{"formula": "CaIr2", "sg": "P63/mmc", "xc": "DFT-r2SCAN", "states at the Fermi level [per eV per atom]": 0.70}
{"formula": "tetragonal CaZnIn3", "sg": "I4mm, no. 107", "xc": "DFT-r2SCAN", "states at the Fermi level [per eV per atom]": 0.18}
{"formula": "orthorhombic Pd5CuAu6", "sg": "Cmmm, no. 65", "xc": "DFT-r2SCAN", "states at the Fermi level [per eV per atom]": 0.29}
{"formula": "ZrCu3", "sg": "Fm-3m", "xc": "DFT-r2SCAN", "states at the Fermi level [per eV per atom]": 0.68}
{"formula": "orthorhombic Hf3AlN", "sg": "Cmcm, no. 63", "xc": "DFT-r2SCAN", "states at the Fermi level [per eV per atom]": 0.46}
{"formula": "tetragonal NbWMo2", "sg": "P4/mmm, no. 123", "xc": "DFT-r2SCAN", "states at the Fermi level [per eV per atom]": 0.42}
{"formula": "hexagonal TaRhGe", "sg": "P-6m2, no. 187", "xc": "DFT-r2SCAN", "states at the Fermi level [per eV per atom]": 0.21}
{"formula": "NiAu2Sb6", "sg": "P-31m", "xc": "r2SCAN+rVV10", "states at the Fermi level [per eV per atom]": 0.37}
{"formula": "tetragonal CaSc2", "sg": "P4/nmm, no. 129", "xc": "DFT-r2SCAN", "states at the Fermi level [per eV per atom]": 0.97}
{"formula": "orthorhombic Cs2Ag2VTe4", "sg": "C222, no. 21", "xc": "r2SCAN+rVV10", "states at the Fermi level [per eV per atom]": 0.23}
{"formula": "La2RhPt9", "sg": "Cmmm", "xc": "DFT-r2SCAN", "states at the Fermi level [per eV per atom]": 0.70}
{"formula": "orthorhombic In2Sn3Bi2", "sg": "Pnnm, no. 58", "xc": "r2SCAN+rVV10", "states at the Fermi level [per eV per atom]": 0.44}
{"formula": "Zr5ZnSi3", "sg": "P63/mcm", "xc": "DFT-r2SCAN", "states at the Fermi level [per eV per atom]": 0.75}
{"formula": "tetragonal SrLa2Au3", "sg": "P4/mmm, no. 123", "xc": "DFT-r2SCAN", "states at the Fermi level [per eV per atom]": 0.73}
{"formula": "LaSc5Ag4", "sg": "P4/mmm", "xc": "DFT-r2SCAN", "states at the Fermi level [per eV per atom]": 0.86}
{"formula": "cubic GaZr4S8", "sg": "F-43m, no. 216", "xc": "DFT-r2SCAN", "states at the Fermi level [per eV per atom]": 0.50}
{"formula": "YZn9Al2", "sg": "I41/amd", "xc": "DFT-r2SCAN", "states at the Fermi level [per eV per atom]": 0.22}
{"formula": "rhombohedral Pt3AuB", "sg": "R-3m, no. 166", "xc": "DFT-r2SCAN", "states at the Fermi level [per eV per atom]": 0.32}
{"formula": "orthorhombic LaSn2Te4", "sg": "Cmcm, no. 63", "xc": "r2SCAN+rVV10", "states at the Fermi level [per eV per atom]": 0.47}
{"formula": "CaYPt4In2", "sg": "P-6m2", "xc": "DFT-r2SCAN", "states at the Fermi level [per eV per atom]": 0.37}
{"formula": "monoclinic Ta2V4Au3C3", "sg": "C2/c, no. 15", "xc": "DFT-r2SCAN", "states at the Fermi level [per eV per atom]": 0.66}
{"formula": "hexagonal SrMg3Rh2", "sg": "P6/mmm, no. 191", "xc": "DFT-r2SCAN", "states at the Fermi level [per eV per atom]": 0.40}
{"formula": "Sc6Cu5Ge", "sg": "Immm", "xc": "DFT-r2SCAN", "states at the Fermi level [per eV per atom]": 0.62}
{"formula": "tetragonal Ni7As2Te", "sg": "I4/mmm, no. 139", "xc": "DFT-r2SCAN", "states at the Fermi level [per eV per atom]": 0.65}